DFT results

Q: What does r2SCAN+rVV10 on rev-vdW-DF2 geometries give for an ordered monolayer of the carboxylic acid C19H38O2 (R-COOH → RCOO* + ½ H2, R = octadecyl) on uncovered β-Mo2N (001) surface (surface density 3.69 molecules per nm², 2 in each cell) (remark: not checked against measurements; r2SCAN+rVV10's magnetism here may be an artefact)?
A: The work function Φ of the uncoated substrate is 3.80 eV.

Q: What does rev-vdW-DF2 give for an ordered monolayer of the phosphonic acid C6H7O3P (R-PO(OH)2 → RPO3H* + ½ H2, R = phenyl) on bare θ-TaN(0001), ending in Ta (surface density 4.48 molecules per nm², 2 in each cell) (remark: not checked against measurements)?
A: The work function Φ of the uncoated substrate is 5.27 eV.

Q: What does optB88-vdW on rev-vdW-DF2 geometries give for an ordered monolayer of the carboxylic acid C19H38O2 (R-COOH → RCOO* + ½ H2, R = octadecyl) on unmodified TiN (100) surface (surface density 3.2 molecules per nm², 2 in each cell) (remark: not checked against measurements; noisy by about 0.05 eV)?
A: The work function Φ of the uncoated substrate is 3.19 eV.

Task: estimate the BEEF-vdW on rev-vdW-DF2 geometries result for an ordered monolayer of the thiol C6H6S (R-SH → RS* + ½ H2, R = phenyl) on bare β-Mo2N-type tetragonal W2N(001) (surface density 3.64 molecules per nm², 2 in each cell) (remark: not checked against measurements).
Answer: work function Φ of the uncoated substrate 4.18 eV

Task: estimate the optB88-vdW on rev-vdW-DF2 geometries result for an ordered monolayer of the phosphonic acid C11H25O3P (R-PO(OH)2 → RPO3H* + ½ H2, R = undecyl) on unmodified RuAl (110) surface (surface density 3.99 molecules per nm², 1 in each cell) (remark: not checked against measurements; r2SCAN+rVV10's magnetism here may be an artefact; noisy by about 0.05 eV).
Answer: work function Φ of the uncoated substrate 4.91 eV

Task: estimate the optB88-vdW on rev-vdW-DF2 geometries result for an ordered monolayer of the thiol C10H5F17S (R-SH → RS* + ½ H2, R = 1H,1H,2H,2H-perfluorodecyl) on bare CoSi2(111), ending in a Si-Co-Si trilayer (surface density 2.73 molecules per nm², 1 in each cell) (remark: not checked against measurements; noisy by about 0.05 eV).
Answer: work function Φ of the uncoated substrate 5.31 eV

Task: estimate the optB88-vdW on rev-vdW-DF2 geometries result for an ordered monolayer of the carboxylic acid C12H24O2 (R-COOH → RCOO* + ½ H2, R = undecyl) on bare Rh(111) (4.6 molecules per nm², 2 per cell) (remark: not checked against measurements; noisy by about 0.05 eV).
Answer: work function Φ of the uncoated substrate 5.47 eV

Task: estimate the r2SCAN+rVV10 on rev-vdW-DF2 geometries result for an ordered monolayer of the carboxylic acid C12H22O2 (R-COOH → RCOO* + ½ H2, R = undec-10-enyl) on Ir(111) (clean surface) (surface density 4.49 molecules per nm², 2 in each cell) (remark: not checked against measurements).
Answer: work function Φ of the uncoated substrate 5.64 eV

Task: estimate the optB88-vdW on rev-vdW-DF2 geometries result for an ordered monolayer of the thiol C2H6S (R-SH → RS* + ½ H2, R = ethyl) on bare NiAl(110) (3.46 molecules per nm², 2 per cell) (remark: not checked against measurements; noisy by about 0.05 eV).
Answer: work function Φ of the uncoated substrate 4.89 eV

Task: estimate the optB88-vdW on rev-vdW-DF2 geometries result for an ordered monolayer of the amine C6H7N (R-NH2 → RNH2*, R = phenyl) on Ni(111) (clean surface) (surface density 4.81 molecules per nm², 2 in each cell) (remark: not checked against measurements; noisy by about 0.05 eV).
Answer: work function Φ of the uncoated substrate 5.38 eV

Q: What does optB88-vdW on rev-vdW-DF2 geometries give for an ordered monolayer of the amine C12H27N (R-NH2 → RNH2*, R = dodecyl) on bare RuO2(110) (5.1 molecules per nm², 2 per cell) (remark: not checked against measurements; r2SCAN+rVV10's magnetism here may be an artefact; noisy by about 0.05 eV)?
A: The work function Φ of the uncoated substrate is 5.75 eV.

Q: What does r2SCAN+rVV10 on rev-vdW-DF2 geometries give for an ordered monolayer of the carboxylic acid C11H5F17O2 (R-COOH → RCOO* + ½ H2, R = 1H,1H,2H,2H-perfluorodecyl) on Cu(110) (clean surface) (surface density 3.19 molecules per nm², 2 in each cell) (remark: not checked against measurements)?
A: The work function Φ of the uncoated substrate is 4.56 eV.

Task: estimate the BEEF-vdW on rev-vdW-DF2 geometries result for an ordered monolayer of the alkyne C20H38 (R-C≡CH → RCC* + ½ H2, R = octadecyl) on Pt(111) (clean surface) (surface density 4.28 molecules per nm², 2 in each cell) (remark: not checked against measurements).
Answer: work function Φ of the uncoated substrate 5.92 eV

Q: What does rev-vdW-DF2 give for an ordered monolayer of C6H6O (R-OH → RO* + ½ H2, R = phenyl) on Al(111) (clean surface) (surface density 3.63 molecules per nm², 1 in each cell) (remark: not checked against measurements)?
A: The work function Φ of the uncoated substrate is 4.25 eV.

Task: estimate the rev-vdW-DF2 result for an ordered monolayer of the carboxylic acid C11H5F17O2 (R-COOH → RCOO* + ½ H2, R = 1H,1H,2H,2H-perfluorodecyl) on Nb(110) (clean surface) (surface density 2.61 molecules per nm², 1 in each cell) (remark: not checked against measurements).
Answer: work function Φ of the uncoated substrate 4.71 eV

Q: What does optB88-vdW on rev-vdW-DF2 geometries give for an ordered monolayer of the carboxylic acid C3H6O2 (R-COOH → RCOO* + ½ H2, R = ethyl) on bare Au(111) (4.58 molecules per nm², 1 per cell) (remark: not checked against measurements; noisy by about 0.05 eV; without the herringbone reconstruction)?
A: The work function Φ of the uncoated substrate is 5.46 eV.